Calculated properties

Q: What does r2SCAN with HSE06 band edges give for a titanium-for-tantalum substitution in titanite-type AlCaO5Ta (remark: further charges may be stable)?
A: The emission width at 300 K (electron capture at charge 0) is 0.76 eV.

Q: What does r2SCAN+rVV10 give for the (10-14) surface plane of cesium gadolinium sulfide CsGdS2 in No. 166 (top layer S, then CsGd)?
A: The moment within spheres of topmost atoms (Gd) is 6.96 μB.

Q: What does DFT (r2SCAN) give for the (100) surface plane of Ta-Fe-Ru compound TaFeRu2 in No. 225 (top layer TaFe, then 2 Ru)?
A: The work function is 3.86 eV.

Task: estimate the r2SCAN+rVV10 result for a neutral Se vacancy in SbAsSe3 in Pnma (site 4c at 0.17 0.25 0.97, Se-rich).
Answer: unrelaxed formation energy 1.90 eV and change of net moment 0.0 μB